Simulation summary

compound	case	method	remark	quadrupole coupling C_Q of ¹¹⁵In [MHz]
amorphous In-Ga oxide (In:Ga = 3:1)	In atom (bonded to 5 O; to 6 O without the defect; 3.38 Å from the defect) at interstitial H (charge -1; as a hydroxyl; nearest metals In at 2.3 Å, In at 2.4 Å, In at 2.7 Å, In at 2.9 Å and In at 2.9 Å)	HSE06 on r2SCAN geometries	such values missed their lab check, which had only other elements; a learned potential made the glass; metals trap two of the electrons, and in HSE06 such forms are almost never as stable as charge +1	197
In-Zn-O in the amorphous phase (In:Zn at. ratio 5:1)	In atom (bonded to 5 O and 1 H; to 6 O without the defect; 2.29 Å from the defect) at an O vacancy holding one H (charge +1; as H on metal; the missing O was bonded to 4 In; nearest metals In at 2.0 Å, In at 2.4 Å, In at 2.5 Å, In at 2.7 Å and Zn at 3.1 Å)	LAK on r2SCAN geometries	such values missed their lab check, which had only other elements; a learned potential made the glass	225